When LaAuAl in Pnma is calculated with r2SCAN meta-GGA, the unscreened Drude plasma energy is 3.10 eV, the lowest of the three principal unscreened plasma energies is 2.86 eV, the lowest plasmon energy ħω_pl is 12.75 eV, the solar absorptance at zero transmittance is 42 %, the visible transmittance T_vis at a film thickness of 10 nm is 25 % and the hyperbolic bandwidth is 0.00 eV.